Calculated properties

Compound & Space group & Case & Functional & Remark & Result \\
\hline
L12 Ni3Fe & Pm-3m & Cd substituting for Ni, 1 in 24 & GGA-PBEsol & doubtful & net spin magnetization integrated over the cell 36.61 μ_B \\
CaInGaF6 & P312 & neutral Li interstitial, 27-atom cell & SCAN+rVV10 & - & net spin magnetization integrated over the cell 1 μ_B; largest local spin magnetic moment μ$_{spin}$ 0.263 μ_B \\
ordered Cd$_{0.125}$Zn$_{0.875}$O & Amm2, orthorhombic & Ni dopant on a Zn site ($\mathrm{Ni_{Zn}}$) (site 1 of 4), 1-in-14 replacement & r²SCAN+rVV10 & - & net spin magnetization integrated over the cell 2 μ_B; largest local spin magnetic moment μ$_{spin}$ 1.624 μ_B \\
In$_{2}$Al$_{4}$N$_{5}$As & P3m1, trigonal & Pb dopant on an In site ($\mathrm{Pb_{In}}$) (site 2 of 2), 1-in-8 replacement & r2SCAN meta-GGA & doubtful & net spin magnetization integrated over the cell 0.125 μ_B; largest local spin magnetic moment μ$_{spin}$ 0.046 μ_B \\
MgAg$_{2}$SiS$_{4}$ & I$\bar{4}$2m, tetragonal & neutral Mg-on-Si antisite defect ($\mathrm{Mg_{Si}}$), 32-atom supercell & GGA-PBEsol & doubtful: the moment doesn't fit the electron count, so bands are partly filled on this k-mesh & net spin magnetization integrated over the cell 0.904 μ_B; largest local spin magnetic moment μ$_{spin}$ 0.060 μ_B \\
ordered InP$_{0.4}$Sb$_{0.6}$ & Cm, monoclinic & neutral missing P atom ($\mathrm{v_{P}}$) (site 1 of 2), 40-atom supercell & r2SCAN meta-GGA & doubtful & net spin magnetization integrated over the cell 0.307 μ_B; largest local spin magnetic moment μ$_{spin}$ 0.023 μ_B \\
HfTiPt2Se8 & - & Nb substituting for Pt (site 1 of 2) in a sheet, 1 in 4 & r2SCAN meta-GGA & - & net spin magnetization integrated over the cell 1 μ_B; largest local spin magnetic moment μ$_{spin}$ 0.434 μ_B \\
Cd3Zn5S5Se3 & Pm & Bi substituting for Se (next to 3 Cd and 1 Zn), 1 in 6 & SOGGA11 & doubtful & net spin magnetization integrated over the cell 0.001 μ_B; largest local spin magnetic moment μ$_{spin}$ 0.000 μ_B \\
Ca2CrNbO6 & P21/c & neutral Nb-on-Ca antisite, 40-atom cell & r2SCAN meta-GGA & not the ground state & net spin magnetization integrated over the cell 13 μ_B; largest local spin magnetic moment μ$_{spin}$ 2.519 μ_B \\
sodium peroxide (NaO) & P6$_{3}$/mmc, hexagonal & neutral interstitial Cu atom ($\mathrm{Cu_{i}}$), 32-atom supercell & r2SCAN meta-GGA & - & net spin magnetization integrated over the cell 1 μ_B; largest local spin magnetic moment μ$_{spin}$ 0.278 μ_B \\
pyrite-type SnO2 & Pa-3 & Mo substituting for Sn, 25% Mo & DFT-LDA & doubtful: the moment doesn't fit the electron count, so bands are partly filled on this k-mesh & net spin magnetization integrated over the cell 1.76 μ_B; largest local spin magnetic moment μ$_{spin}$ 1.270 μ_B \\
SiN2 & Pa-3 & Ru substituting for Si, 25% Ru & TASK & doubtful: the moment doesn't fit the electron count, so bands are partly filled on this k-mesh & net spin magnetization integrated over the cell 1.886 μ_B; largest local spin magnetic moment μ$_{spin}$ 1.471 μ_B \\
zinc orthovanadate (Zn$_{3}$V$_{2}$O$_{8}$) & Cmce, orthorhombic & W dopant on a Zn site ($\mathrm{W_{Zn}}$) (site 2 of 2), 1-in-6 replacement & mBEEF & - & net spin magnetization integrated over the cell 4 μ_B; largest local spin magnetic moment μ$_{spin}$ 1.300 μ_B \\
RuNi8 & I4/mmm & neutral Ru-on-Ni antisite (next to 11 Ni and 1 Ru), 27-atom cell & SCAN+rVV10 & doubtful & net spin magnetization integrated over the cell 22.98 μ_B \\
BeGaAlSe$_{4}$ & I$\bar{4}$, tetragonal & Pb dopant on an Al site ($\mathrm{Pb_{Al}}$), 1-in-8 replacement & r²SCAN+D3(BJ) & doubtful: the moment doesn't fit the electron count, so bands are partly filled on this k-mesh & net spin magnetization integrated over the cell 0.750 μ_B; largest local spin magnetic moment μ$_{spin}$ 0.098 μ_B \\
NiCdF6 & R-3 & neutral Ni interstitial, 32-atom cell & r2SCAN meta-GGA & - & net spin magnetization integrated over the cell 4.001 μ_B; largest local spin magnetic moment μ$_{spin}$ 1.677 μ_B \\
Y$_{2}$C$_{3}$N$_{6}$ & P$\bar{1}$, triclinic & Pd dopant on an Y site ($\mathrm{Pd_{Y}}$), 1-in-6 replacement & vdW-DF2 & - & net spin magnetization integrated over the cell 1 μ_B; largest local spin magnetic moment μ$_{spin}$ 0.477 μ_B \\
RbGaPH & P3m1 & neutral H vacancy, 36-atom cell & GGA-PBEsol & - & net spin magnetization integrated over the cell 0.926 μ_B; largest local spin magnetic moment μ$_{spin}$ 0.134 μ_B \\
MgZn5Te6 & P3m1 & Sb substituting for Te (site 5 of 6), 1 in 18 & r2SCAN meta-GGA & doubtful & net spin magnetization integrated over the cell 0.334 μ_B; largest local spin magnetic moment μ$_{spin}$ 0.057 μ_B \\
SnSi$_{5}$C$_{6}$ & Cm, monoclinic & neutral missing Si atom ($\mathrm{v_{Si}}$) (site 1 of 5), 36-atom supercell & LAK & doubtful: the moment doesn't fit the electron count, so bands are partly filled on this k-mesh & net spin magnetization integrated over the cell 1.747 μ_B; largest local spin magnetic moment μ$_{spin}$ 0.393 μ_B \\
molybdenum trioxide-II & - & Au dopant on a Mo site ($\mathrm{Au_{Mo}}$), 1-in-8 replacement & r2SCAN meta-GGA & - & net spin magnetization integrated over the cell 1 μ_B; largest local spin magnetic moment μ$_{spin}$ 0.849 μ_B \\
MgPbSSe & P2/m, monoclinic & neutral Pb-on-S antisite defect ($\mathrm{Pb_{S}}$), 32-atom supercell & GGA-PBEsol & - & net spin magnetization integrated over the cell 1.989 μ_B; largest local spin magnetic moment μ$_{spin}$ 0.437 μ_B \\
perovskite YGaO3 & Pnma & C substituting for O (4-fold site), 1 in 24 & r2SCAN meta-GGA & - & net spin magnetization integrated over the cell 2 μ_B; largest local spin magnetic moment μ$_{spin}$ 1.095 μ_B \\
Li$_{2}$PdTeO$_{6}$ & R3, rhombohedral & Sb dopant on a Te site ($\mathrm{Sb_{Te}}$), 1-in-4 replacement & r²SCAN+rVV10 & - & net spin magnetization integrated over the cell 1 μ_B; largest local spin magnetic moment μ$_{spin}$ 0.112 μ_B \\
Ca3CoRhO6 & R-3c & neutral Co vacancy, 44-atom cell & r2SCAN meta-GGA & - & net spin magnetization integrated over the cell 15 μ_B; largest local spin magnetic moment μ$_{spin}$ 2.940 μ_B \\
BaCaRu$_{2}$O$_{8}$ & P$\bar{1}$, triclinic & N dopant on an O site ($\mathrm{N_{O}}$) (4-fold site), 1-in-24 replacement & GGA-PBEsol & - & net spin magnetization integrated over the cell 11 μ_B; largest local spin magnetic moment μ$_{spin}$ 0.858 μ_B \\
Y$_2$CrMnO$_6$ & P2$_1$/c, #14 & neutral antisite manganese on the yttrium sublattice, 40-site supercell & GGA-PBEsol & not the ground state & net spin magnetization integrated over the cell 32 μ_B; largest local spin magnetic moment μ$_{spin}$ 4.148 μ_B \\
orthorhombic cadmium stannate & - & Mo dopant on a Sn site ($\mathrm{Mo_{Sn}}$), 1-in-4 replacement & GGA-PBEsol & doubtful: the moment doesn't fit the electron count, so bands are partly filled on this k-mesh & net spin magnetization integrated over the cell 1.407 μ_B; largest local spin magnetic moment μ$_{spin}$ 0.734 μ_B \\
wolframite-type InVO4 & P2/c & Na substituting for In, 1 in 4 & TM & doubtful: the run may have ended in a false, metastable or unconverged electronic or spin state & net spin magnetization integrated over the cell 0.001 μ_B; largest local spin magnetic moment μ$_{spin}$ 0.000 μ_B \\
Cu$_{2}$MnZrS$_{4}$ & Fmm2, orthorhombic & Cd dopant on a Cu site ($\mathrm{Cd_{Cu}}$), 1-in-8 replacement & MS0 & - & net spin magnetization integrated over the cell 1.002 μ_B; largest local spin magnetic moment μ$_{spin}$ 4.230 μ_B \\
Mg$_{2}$CdZn$_{4}$O$_{7}$ & Cm, monoclinic & neutral interstitial F atom ($\mathrm{F_{i}}$), 28-atom supercell & mBEEF & - & net spin magnetization integrated over the cell 0.997 μ_B; largest local spin magnetic moment μ$_{spin}$ 0.163 μ_B \\
chalcopyrite silver aluminum telluride & - & Ni dopant on an Ag site ($\mathrm{Ni_{Ag}}$), 1-in-8 replacement & r2SCAN meta-GGA & - & net spin magnetization integrated over the cell 1 μ_B; largest local spin magnetic moment μ$_{spin}$ 0.866 μ_B \\